[vdW-DF3-opt2] rhombohedral Ge2SbTe2 in R-3m, #166: ρ_calc = 6.13 g/cm3, energy relative to competing phases = 25 meV atom⁻¹, density of states at the Fermi level = 0.12 per eV per atom
[r²SCAN+U] Cu2NiCl6 in C2/m: ρ_calc = 3.48 g/cm3, energy relative to competing phases = 43 meV atom⁻¹
[r2SCAN meta-GGA] monoclinic Mo4RuB4 in C2/m, #12: ρ_calc = 9.09 g/cm3, E_coh = 6.39 eV per atom, density of states at the Fermi level = 0.50 per eV per atom
[r²SCAN+rVV10] rhombohedral titanium(IV) selenide in R3m, #160: ρ_calc = 5.16 g/cm3, energy relative to competing phases = 46 meV atom⁻¹, E_coh = 4.70 eV per atom, density of states at the Fermi level = 0.26 per eV per atom [expt.: TiSe2 (P-3m1): cohesive energy = 4.49 eV per atom (heats of formation); TiSe2 (hexagonal, P-3m1): density = 5.26 g/cm³]
[r²SCAN+rVV10] hexagonal In4As2S3 in P6_3/mmc, #194: ρ_calc = 5.06 g/cm3, energy relative to competing phases = 108 meV atom⁻¹, E_coh = 3.36 eV per atom, density of states at the Fermi level = 0.02 per eV per atom
[r2SCAN meta-GGA] tetragonal Sr2CuFeN2 in P4_2/mnm, #136: ρ_calc = 5.09 g/cm3, E_coh = 4.17 eV per atom
[r²SCAN+rVV10] triclinic GeWTe3 in P-1, #2: ρ_calc = 7.83 g/cm3, energy relative to competing phases = 31 meV atom⁻¹, E_coh = 4.06 eV per atom, density of states at the Fermi level = 0.15 per eV per atom
[r2SCAN meta-GGA] rhombohedral NiAuS2 in R-3m, #166: ρ_calc = 7.54 g/cm3, energy relative to competing phases = -2 meV atom⁻¹, E_coh = 3.83 eV per atom, density of states at the Fermi level = 0.38 per eV per atom
[r2SCAN meta-GGA] orthorhombic YInN2 in Pmn2_1, #31: ρ_calc = 6.34 g/cm3, energy relative to competing phases = 31 meV atom⁻¹, E_coh = 5.02 eV per atom, density of states at the Fermi level = 0.01 per eV per atom
[r²SCAN+rVV10] orthorhombic Sn2Sb2O5 in Cmce, #64: ρ_calc = 5.67 g/cm3, energy relative to competing phases = 148 meV atom⁻¹, E_coh = 4.40 eV per atom
[r²SCAN+rVV10] rhombohedral BiInSe2 in R-3m, #166: ρ_calc = 7.13 g/cm3, energy relative to competing phases = 90 meV atom⁻¹, E_coh = 3.08 eV per atom, density of states at the Fermi level = 0.03 per eV per atom
[r²SCAN+rVV10] monoclinic Pd2O(SO4) in P2/m, #10: ρ_calc = 5.44 g/cm3, energy relative to competing phases = 18 meV atom⁻¹, E_coh = 4.24 eV per atom, density of states at the Fermi level = 0.05 per eV per atom
[r2SCAN meta-GGA] tetragonal rhenium dinitride in P4/mbm, #127: ρ_calc = 14.16 g/cm3, energy relative to competing phases = 634 meV atom⁻¹, density of states at the Fermi level = 0.21 per eV per atom
[r2SCAN meta-GGA] W3C2 in P63/mmc: ρ_calc = 16.32 g/cm3, energy relative to competing phases = 179 meV atom⁻¹, E_coh = 7.79 eV per atom, density of states at the Fermi level = 0.31 per eV per atom
[r²SCAN+U] Ni2HfO4 in Pnma: ρ_calc = 8.51 g/cm3, energy relative to competing phases = 156 meV atom⁻¹
[r²SCAN+rVV10] cubic MgAuBi in F-43m, #216: ρ_calc = 9.87 g/cm3, energy relative to competing phases = 62 meV atom⁻¹, E_coh = 3.05 eV per atom, density of states at the Fermi level = 0.19 per eV per atom
[r2SCAN meta-GGA] orthorhombic Ti3FeC4 in Cmmm, #65: ρ_calc = 5.32 g/cm3, energy relative to competing phases = 227 meV atom⁻¹, E_coh = 6.65 eV per atom, density of states at the Fermi level = 0.20 per eV per atom
[r²SCAN+U+rVV10] trigonal MnGeTeO6 in P-31c, #163: ρ_calc = 5.78 g/cm3, energy relative to competing phases = 0 meV atom⁻¹
[r²SCAN+rVV10] KBiTc2O6 in Pmn21: ρ_calc = 7.26 g/cm3, energy relative to competing phases = 14 meV atom⁻¹, E_coh = 5.05 eV per atom
[r²SCAN+rVV10] triclinic Ti2WO7 in P1, #1: ρ_calc = 5.25 g/cm3, energy relative to competing phases = 43 meV atom⁻¹, E_coh = 6.74 eV per atom, density of states at the Fermi level = 0.03 per eV per atom
[MS2] orthorhombic YCu2 in Imma, #74: ρ_calc = 6.86 g/cm3, density of states at the Fermi level = 0.62 per eV per atom
[r2SCAN meta-GGA] rhombohedral Th3Mo2Os5 in R-3m, #166: ρ_calc = 15.88 g/cm3, energy relative to competing phases = 52 meV atom⁻¹, E_coh = 7.13 eV per atom, density of states at the Fermi level = 0.93 per eV per atom
[r²SCAN+rVV10] tetragonal NaMgPS4 in I-4, #82: ρ_calc = 1.95 g/cm3, energy relative to competing phases = 67 meV atom⁻¹, E_coh = 3.62 eV per atom
[r2SCAN meta-GGA] tetragonal CaIr2O5 in P4_2/mnm, #136: ρ_calc = 8.84 g/cm3, E_coh = 5.27 eV per atom, density of states at the Fermi level = 0.354 per eV per atom
[r²SCAN+rVV10] rhombohedral K3SbTe3Se in R3m, #160: ρ_calc = 4.01 g/cm3, energy relative to competing phases = 25 meV atom⁻¹, E_coh = 2.83 eV per atom
[r²SCAN+U] tetragonal Zn5CoMo12Si3O48 in I-4, #82: ρ_calc = 1.13 g/cm3, energy relative to competing phases = 128 meV atom⁻¹
[r²SCAN+rVV10] triclinic BiB2Se6 in P-1, #2: ρ_calc = 4.90 g/cm3, energy relative to competing phases = 23 meV atom⁻¹, E_coh = 3.70 eV per atom
[r2SCAN meta-GGA] hexagonal Sc2MoN4 in P6_3/mmc, #194: ρ_calc = 5.38 g/cm3, energy relative to competing phases = 333 meV atom⁻¹, E_coh = 5.80 eV per atom, density of states at the Fermi level = 0.24 per eV per atom
[r2SCAN meta-GGA] orthorhombic Cu5Si2 in Ibam, #72: ρ_calc = 7.32 g/cm3, energy relative to competing phases = 34 meV atom⁻¹, E_coh = 4.15 eV per atom, density of states at the Fermi level = 0.27 per eV per atom
[r2SCAN meta-GGA] B20 cobalt monogermanide: ρ_calc = 9.05 g/cm3, energy relative to competing phases = 84 meV atom⁻¹, E_coh = 4.32 eV per atom, density of states at the Fermi level = 0.25 per eV per atom [expt.: CoGe (Ni3Sn4 type, C2/m): density = 8.24 g/cm³ (pycnometric)]
[r²SCAN+rVV10] SiTeSe in P21/c: ρ_calc = 4.17 g/cm3, energy relative to competing phases = 15 meV atom⁻¹, E_coh = 3.62 eV per atom
[r²SCAN+U] monoclinic SrLaFeMoO6 in P2_1/m, #11: ρ_calc = 6.26 g/cm3, energy relative to competing phases = 22 meV atom⁻¹